Computed values

r2SCAN meta-GGA predicts that orthorhombic AlInCa2 (space group #38) has a principal EFG component V_zz at the In site of 13.0 ×10²¹ V/m², an asymmetry parameter η of the In EFG tensor of 0.09, a magnitude of the In quadrupole coupling constant of 243 MHz, a highest In NQR frequency of 40.4 MHz, a principal EFG component V_zz at the Al site of 2.20 ×10²¹ V/m² and an asymmetry parameter η of the Al EFG tensor of 0.23.

r2SCAN meta-GGA predicts that Hf3TiPd12 (space group P4/mmm) has a principal EFG component V_zz at the Ti site of 1.96 ×10²¹ V/m², an asymmetry parameter η of the Ti EFG tensor of 0.00, a magnitude of the Ti quadrupole coupling constant of 11.7 MHz and a highest Ti NQR frequency of 2.51 MHz.

r2SCAN meta-GGA gives Li5Pd6Sn (space group Cmmm) a principal EFG component V_zz at the Sn site of -0.63 ×10²¹ V/m² and an asymmetry parameter η of the Sn EFG tensor of 0.93.

r2SCAN meta-GGA gives monoclinic AuAgCu (space group #12) a principal EFG component V_zz at the Cu site of 0.75 ×10²¹ V/m², an asymmetry parameter η of the Cu EFG tensor of 0.48, a magnitude of the Cu quadrupole coupling constant of 3.99 MHz, a highest Cu NQR frequency of 2.07 MHz, a principal EFG component V_zz at the Ag site of 1.57 ×10²¹ V/m² and an asymmetry parameter η of the Ag EFG tensor of 0.48.

r2SCAN meta-GGA gives rhombohedral SnPt8Ba3 (space group #160) a principal EFG component V_zz at the Sn site of -12.1 ×10²¹ V/m² and an asymmetry parameter η of the Sn EFG tensor of 0.00.

r2SCAN+rVV10 gives Ag2CdSiTe3S (space group Cm) a principal EFG component V_zz at the Ag site of -4.71 ×10²¹ V/m², an asymmetry parameter η of the Ag EFG tensor of 0.42, a principal EFG component V_zz at the Cd site of 7.53 ×10²¹ V/m², an asymmetry parameter η of the Cd EFG tensor of 0.28, a principal EFG component V_zz at the Si site of -0.65 ×10²¹ V/m² and an asymmetry parameter η of the Si EFG tensor of 0.50.

r2SCAN meta-GGA gives orthorhombic In2AgMg5 (space group #44) a principal EFG component V_zz at the Ag site of 2.26 ×10²¹ V/m² and an asymmetry parameter η of the Ag EFG tensor of 0.93.

r2SCAN meta-GGA predicts that Cu2Ti3O8 (space group C2/m) has a principal EFG component V_zz at the Cu site of -18.0 ×10²¹ V/m², an asymmetry parameter η of the Cu EFG tensor of 0.10, a magnitude of the Cu quadrupole coupling constant of 96.0 MHz and a highest Cu NQR frequency of 48.1 MHz.